{"compound": "SrCuGe", "space_group": "P-6m2", "method": "r2SCAN meta-GGA", "imaginary part of the interband dielectric function at 0.5 eV": 1.8, "imaginary part of the interband dielectric function at 0.75 eV": 1.5, "imaginary part of the interband dielectric function at 1 eV": 10, "imaginary part of the interband dielectric function at 1.25 eV": 26, "imaginary part of the interband dielectric function at 1.5 eV": 20, "imaginary part of the interband dielectric function at 2 eV": 8.4}
{"compound": "Hf3V8Mo", "space_group": "P3m1", "method": "r2SCAN meta-GGA", "optical dielectric constant (real part, 633 nm)": -3.1, "absorptive part ε2 of the complex permittivity for 633 nm light": 34}